gaseous Ir(NH2)⁻, doublet, anion of: amidoiridium / ωB97M-V//ωB97X-D3(BJ) / relative electronic energy of the quartet state (doublet = 0) 0.21 eV
gaseous RuOI2⁺, doublet, cation of: diiodooxoruthenium / B2GP-PLYP-D3(BJ)//ωB97X-D3(BJ) / relative electronic energy of the quartet state (doublet = 0) 0.45 eV
gaseous MoCp2Me2⁻, doublet, anion of: bis(cyclopentadienyl)dimethylmolybdenum / B2GP-PLYP-D3(BJ)//ωB97X-D3(BJ) / relative electronic energy of the quartet state (doublet = 0) 0.48 eV
gaseous RuCl2(CO)2⁺, doublet, cation of: dicarbonyldichlororuthenium / r2SCAN-D4//ωB97X-D3(BJ) (remark: a ground state's spin is unsure) / relative electronic energy of the quartet state (doublet = 0) 0.20 eV
gaseous TiF(OH)⁻, doublet, anion of: fluoro(hydroxo)titanium / B2GP-PLYP-D3(BJ)//ωB97X-D3(BJ) (remark: spin-contaminated) / relative electronic energy of the quartet state (doublet = 0) 0.46 eV
gaseous Ru(chd)⁻, doublet, anion of: (1,3-cyclohexadiene)ruthenium / B2GP-PLYP-D3(BJ)//ωB97X-D3(BJ) / relative electronic energy of the quartet state (doublet = 0) 0.69 eV
gaseous Mn(CO)4, name: tetracarbonylmanganese / PBE0-D3(BJ)//ωB97X-D3(BJ) (remark: a ground state's spin is unsure) / relative electronic energy of the quartet state (doublet = 0) 0.27 eV
gaseous PtOCl2⁻, doublet, anion of: dichlorooxoplatinum / ωB97M-V//ωB97X-D3(BJ) / relative electronic energy of the quartet state (doublet = 0) 0.20 eV
gaseous NiH(dmap)⁺, doublet, cation of: (1-dimethylamino-2-propoxo)hydridonickel / B2GP-PLYP-D3(BJ)//ωB97X-D3(BJ) (remark: spin-contaminated) / relative electronic energy of the quartet state (doublet = 0) 0.38 eV
gaseous Ni(acac)2⁺, doublet, cation of: bis(acetylacetonato)nickel / ωB97M-V//ωB97X-D3(BJ) (remark: a ground state's spin is unsure; spin-contaminated) / relative electronic energy of the quartet state (doublet = 0) 0.06 eV
gaseous MoOCl2⁻, doublet, anion of: dichlorooxomolybdenum / ωB97M-V//ωB97X-D3(BJ) / relative electronic energy of the quartet state (doublet = 0) 0.30 eV
gaseous CoCp(C2H4)2⁺, doublet, cation of: (cyclopentadienyl)bis(ethylene)cobalt / B2GP-PLYP-D3(BJ)//ωB97X-D3(BJ) (remark: spin-contaminated) / relative electronic energy of the quartet state (doublet = 0) 0.56 eV
gaseous PtO2⁺, doublet, cation of: platinum dioxide / B2GP-PLYP-D3(BJ)//ωB97X-D3(BJ) / relative electronic energy of the quartet state (doublet = 0) 0.10 eV
gaseous TiF2(NH3)⁻, doublet, anion of: amminedifluorotitanium / B2GP-PLYP-D3(BJ)//ωB97X-D3(BJ) / relative electronic energy of the quartet state (doublet = 0) 0.14 eV
gaseous Rh(Me-amd)⁺, doublet, cation of: (N,N'-dimethylacetamidinato)rhodium / B2GP-PLYP-D3(BJ)//ωB97X-D3(BJ) / relative electronic energy of the quartet state (doublet = 0) 0.60 eV
gaseous ZrH2⁻, doublet, anion of: zirconium dihydride / PBE0-D3(BJ)//ωB97X-D3(BJ) / relative electronic energy of the quartet state (doublet = 0) 0.04 eV